According to DFT-r2SCAN, TlPb$_{5}$S$_{6}$ [C2/m] has a cell volume per atom of 26.4 A^3/atom. At the DFT-PBE level, CaPdSb [Pnma] (wavelength: 633, thickness: 10) shows a minimum plasma energy over polarizations of 2.99 eV, a R(633 nm) of 36 %, a localized surface plasmon resonance quality factor −ε$_{1}$/ε$_{2}$ at 633 nm of 0.00, a lightness L* of 70, a colour coordinate a* of -3 and a CIELAB yellow-blue coordinate b* of -3. According to a calculation of effective masses (r2SCAN on HSE06's structure, without spin-orbit coupling), YSnSbO$_{6}$ [P312] has a m$_{h}$* along the lightest direction of 3.31 m0, a largest principal effective mass of holes of 9.17 m0, a vertical energy spacing from the valence band edge to the next band below of 0.34 eV, a minimum energy separation to the next conduction band for states near the CBM of 2.97 eV and a minimum energy spacing between the highest and second-highest valence bands near the band edge of 0.00 eV. At the r2SCAN+rVV10 level, BaSbO$_{2}$Cl [Cmcm] shows a D$_{calc}$ of 5.27 g/cm3, a ΔE vs. competing phases of -58 meV/atom and a crystal binding energy relative to isolated atoms of 4.80 eV per atom. According to r2SCAN+rVV10, RbTlCl$_{2}$ [Fm$\bar{3}$m] has a theoretical energy gap of 4.23 eV. According to DFT-r2SCAN, Zr2TeS [P-6m2] has a D$_{calc}$ of 6.79 g/cm3, a ΔE vs. competing phases of 67 meV/atom, a crystal binding energy relative to isolated atoms of 5.53 eV per atom and a DOS at the Fermi level of 0.14 per eV per atom. At the DFT-PBEsol level, Dy$_{2}$Cu$_{2}$As [P6$_{3}$/mmc] shows a mean linear thermal expansion coefficient at 300 K (full QHA, PBEsol) of 10.6 ppm/°C, a fraction of the positive thermal expansion canceled by negative-Grüneisen modes at 300 K (PBEsol) of 9 % and an absolute value of the mean linear thermal expansion coefficient at 300 K (PBEsol) of 10.0 ppm/°C. According to r2SCAN+rVV10, FeGa$_{4}$As$_{4}$Se [Cm] has an electron density-of-states effective mass of 2.44 m0, an effective electron mass m$_{n}$* in the direction of lowest mass of 1.05 m0, a heaviest principal electron mass of 14.84 m0, a CB to CB+1 separation ΔE at the CBM k-point of 0.30 eV, a valence-band DOS effective mass of 0.92 m0 and a m$_{h}$* along the lightest direction of 0.23 m0. At the an optimally tuned hybrid (PBE-based, with a spin-orbit correction) level, ZrSnO$_{4}$ [Pmn2$_{1}$] shows a theoretical direct–fundamental bandgap difference (optimally tuned hybrid functional) of 0.00 eV. According to DFT-r2SCAN, Pd$_{5}$InS [P4/mmm] has a spin polarization of the current (negative for minority spin) of 0.0 %. At the r2SCAN+U+rVV10 level, Cs2MnCrBr6 [I4/mmm] shows a D$_{calc}$ of 4.57 g/cm3. At the DFT-r2SCAN level, Zr5Te4 [I4/m] shows an α$_{sol}$ (flat surface) of 50 %, a localized surface plasmon resonance quality factor −ε$_{1}$/ε$_{2}$ at 633 nm of 0.07, a R(633 nm) of 48 %, a luminous transmittance in daylight (10 nm film) of 41 %, a polarization contrast in reflectance at 633 nm of 11 points and a principal plasma energy ratio ħω_p,mid/ħω_p,max of 1. At the DFT-r2SCAN level, MgPdH [P4/mmm] shows a magnetic moment of 0.00 μ_B/atom. According to DFT-r2SCAN, CsP$_{5}$ [Imm2] has a formation enthalpy of -0.26 eV per atom. According to DFT-HSE06, KTl$_{2}$InF$_{6}$ [Fm$\bar{3}$m] has a theoretical lowest direct bandgap of 5.96 eV, a D$_{calc}$ of 5.76 g/cm3 and a ΔE vs. competing phases of 25 meV/atom. According to r2SCAN+rVV10, Rb$_{2}$Be$_{2}$O$_{3}$ [C2/c] has a formation enthalpy of -2.28 eV per atom. At the DFT-r2SCAN level, Li2SrTiO4 [I-42m] shows a highest piezoelectric coupling k² for thickness-longitudinal vibration of 4.1 %, a maximum longitudinal piezoelectric strain coefficient of 9.3 pC/N, a largest e$_{33}$ over all crystal orientations of 0.69 C m⁻², a highest e$_{31}$,f of a substrate-clamped film of 1.15 C m⁻², a maximum longitudinal piezoelectric voltage coefficient of 97.8 mV m/N and a max. harvester FoM e$_{31}$,f²/ε of 13.8 GPa. According to r2SCAN+rVV10, Rb2SiF6 [Fm-3m] has a formation enthalpy of -3.46 eV per atom. Measurements on it find a formation enthalpy of -678.4 kcal/mol (298 K). According to DFT-r2SCAN, AuBO$_{3}$ [C2/m] has a magnetic moment of 0.00 μ_B/atom. At the DFT-r2SCAN level, Ag$_{44}$O$_{15}$ [P2/m] shows a width of the photon-energy range with indefinite permittivity of 0.00 eV, a C*$_{ab}$ of 3, a lightness L* of 69, a colour coordinate a* of 1, a CIELAB yellow-blue coordinate b* of -3 and a minimum plasma energy over polarizations of 0.84 eV. According to DFT-r2SCAN, Sc$_{2}$PCl$_{2}$ [P$\bar{3}$m1] has a ρ(300 K) for 8 nm × 8 nm wire from r2SCAN of 30.7 μΩ·cm. At the DFT (LDA) level, CaSiBr [P$\bar{3}$m1] shows a magnetic moment of 0.00 μ_B/atom. According to r2SCAN+rVV10 with independent particles and HSE06's gap, Na$_{11}$Si$_{6}$As$_{5}$Te$_{22}$ [C2] (gap: HSE06, wavelength: 589, thickness: 30) has a polarization anisotropy of the absorption onset of 0.10 eV, an optical absorption coefficient α at 589 nm of 16.03 per μm, a photovoltaic efficiency limit for an absorber thickness of 30 nm of 16.9 % and an ε$_{∞}$ (IPA) of 10.94. At the DFT-r2SCAN level, YBiSb$_{2}$O$_{8}$ [C2] shows a highest piezoelectric coupling k² for thickness-longitudinal vibration of 1.3 %, a maximum longitudinal piezoelectric strain coefficient of 4.8 pC/N, a largest e$_{33}$ over all crystal orientations of 0.67 C m⁻², a highest e$_{31}$,f of a substrate-clamped film of 0.67 C m⁻², a maximum longitudinal piezoelectric voltage coefficient of 28.7 mV m/N and a max. harvester FoM e$_{31}$,f²/ε of 2.5 GPa.